When the exchange reaction CuCl(g) + Al(CH3)3(g) → Cu(CH3)(g) + Al(CH3)2Cl(g) is calculated with r2SCAN-D4//ωB97X-D3(BJ) (remark: not checked against measurements), the enthalpy of reaction at 298 K is -46.4 kJ mol⁻¹.
We ran detailed balance with unit sticking on optB88-vdW//rev-vdW-DF2 on AlH3 adsorbed on Al-terminated Al3Ta(110) (remark: the same calculation in rev-vdW-DF2 missed its lab check on binding energies) and found that its log10 of the thermal desorption rate constant k_des in s⁻¹ at 200 °C is -4.6, its log10 of the thermal desorption rate constant k_des in s⁻¹ at 300 °C is -0.9 and its log10 of the thermal desorption rate constant k_des in s⁻¹ at 400 °C is 1.6.
When an isolated slab with 5 metal-atom layers built from bulk P21/c Hf0.5Zr0.5O2 in the (111) orientation (interleaved Hf and Zr planes, top and bottom surfaces each with 3 H2O adsorbed per 49 Å² cell) is calculated with r2SCAN+rVV10 (remark: not checked against measurements; sensitive to the arrangement of H), the average bond length of 2-fold cation-coordinated OH at the termination with the higher vacuum level is 2.14 angstrom, the mean net charge per OH from Bader analysis (bound to 2 cations, higher-vacuum-level face) is -0.68 e, the average bond length d of H2O with 1 cation neighbor on the higher-vacuum-level side is 2.35 angstrom and the mean q_Bader of H2O bound to 1 cation (face with higher E_vac) is 0.02 e.
When a Zr atom (in C6H18N3O3Zr; bonded to 3 N, and to 2 O of the surface) of the adsorbed product of the step O-Zr(NMe2)3* + O3 → O-Zr(NMe2)2(NMeCH2-OOOH)* (earlier: Zr(NMe2)4 binds at O-H and loses NMe2 as HNMe2) on hydroxylated monoclinic ZrO2(-111) surface (4.5 bridging OH/nm²) (adsorbate coverage of 0.75 per nm²) is calculated with r2SCAN+rVV10 (remark: the product may have lower forms), the length of the shortest zirconium–nitrogen bond is 2.09 angstrom, the longest Zr-N bond distance is 2.23 angstrom, the minimum adsorbate–substrate bond length d(Zr–O) is 1.91 angstrom, the maximum Zr–O bond distance to the substrate is 2.20 angstrom and the height relative to the topmost heavy atom of the surface before adsorption is 1.2 angstrom.
We ran r²SCAN on C_i in monoclinic gallium oxide (in the q = +2 charge state) and found that its Bader charge of one O atom 3.8 Å from the defect center is -1.30 e and its Bader charge of one Ga atom 3.8 Å from the defect center is 1.96 e.
When the Ga_Si-N_O complex in α-quartz silica in P3_221 (charge +1, spin 1/2, about C1 symmetry, nucleus: O with 2 Si at 1.59 to 1.63 Å, 2.72 Å from the atom with the most spin) is calculated with HSE06, the isotropic ¹⁷O hyperfine constant A_iso is -6.03 MHz, the A_dip(¹⁷O) (A∥ = A_iso + 2A_dip) is -4.15 MHz, the quadrupolar coupling constant χ of oxygen-17 is -5.35 MHz, the EFG asymmetry (V_xx − V_yy)/V_zz is 0.14, the integrated spin magnetization in the atom's Voronoi volume is 0.021 electrons and the net s-electron spin within the atom's projector augmented-wave sphere is 0.001 electrons.
We ran r²SCAN on a Zn atom (bonded to 3 O; 2.40 Å from the defect) at an O vacancy holding two H (charge +2; as one H on metal and a hydroxyl; the missing O was bonded to 2 In and 1 Ga; nearest metals Ga at 1.7 Å, In at 2.0 Å, In at 2.3 Å, In at 3.6 Å and Zn at 4.6 Å) in amorphous InGaZnO4 of low density (4.75 g/cm³) (remark: such values missed their lab check; a learned potential made the glass) and found that its C_Q(⁶⁷Zn) is 53.6 MHz and its electric-field-gradient (EFG) asymmetry η is 0.26.
We ran r2SCAN + a Boltzmann size-effect model on cubic NiZnSb (nickel zinc antimonide) in F-43m (monocrystalline with (110) top facet, current flow along [1-10], zero surface specularity) (remark: not checked against measurements; its bulk resistivity comes from a calculation that missed its lab check) and found that its line resistivity at 295 K (5 nm CD, aspect ratio 1) is 29.0 μΩ-cm, its line resistivity at 295 K (10 nm CD, aspect ratio 1) is 18.0 μΩ-cm and its line resistivity at 295 K (20 nm CD, aspect ratio 1) is 12.5 μΩ-cm.
When an O atom (bonded to 3 Zn; to 4 Zn without the defect; 3.97 Å from the defect) at an O vacancy holding one H (charge -1; as H on metal; the missing O was bonded to 1 Ga and 3 Zn; nearest metals Zn at 1.5 Å, Zn at 1.6 Å, Zn at 1.8 Å, Zn at 2.0 Å and Zn at 3.3 Å) in amorphous Ga-Zn mixed oxide with a molar Ga-to-Zn ratio of 1:2 is calculated with HSE06 on r2SCAN geometries (remark: such values missed their lab check; a learned potential made the glass; metals trap two of the electrons, and in HSE06 such forms are almost never as stable as charge +1), the ¹⁷O quadrupolar coupling constant C_Q is 4.46 MHz.
When AlMe2Cl adsorbed on hydroxylated bixbyite In2O3(111), with 3.4 bridging OH per nm² (adsorbed as the whole molecule, 0.56 per square nanometre) is calculated with r2SCAN+rVV10 (remark: at best metastable, as a reacted form is lower in r2SCAN+rVV10), the shortest bond length between an Cl atom of the adsorbate and an In atom of the surface is 2.69 angstrom, the shortest bond length between an Al atom of the adsorbate and an O atom of the surface is 1.81 angstrom, the largest change in Al-Cl bond length on adsorption is 0.200 angstrom and the largest change in Al-C bond length on adsorption is 0.034 angstrom.
When a surface O atom (bonded to 2 Ti; 1.2 Å below the surface's top heavy atom; one of 3 alike) of chlorinated rutile TiO2(110), with 2.6 terminal Cl and 2.6 bridging Cl per nm² is calculated with r2SCAN ΔSCF on r2SCAN+rVV10 geometries (remark: its lab check passed, but had no case like this), the oxygen 1s ionisation energy referred to the vacuum level and calibrated against one measured line is 536.30 eV, the ΔBE(O 1s) vs. the substrate peak is -0.28 eV, the initial-state O 1s chemical shift referenced to the substrate signal is -0.27 eV and the O 1s core-level shift from the substrate line (final-state part only) is -0.01 eV.
When the ring-opening step cyclo[C(CHC)CHCHCHCH]* -> CHCHC(CHC)CHCH* on the Co(0001) surface is calculated with harmonic transition-state theory on r2SCAN+rVV10//rev-vdW-DF2 (remark: the same calculation in rev-vdW-DF2 missed its lab check on barriers; its magnetic state may differ from rev-vdW-DF2's), the log10 k_f(200 °C) in s⁻¹ is 3.8, the log10 k_f(300 °C) in s⁻¹ is 5.4, the log10 k_f(400 °C) in s⁻¹ is 6.5 and the 300 °C reverse rate constant, log10(k/s⁻¹) is 8.4.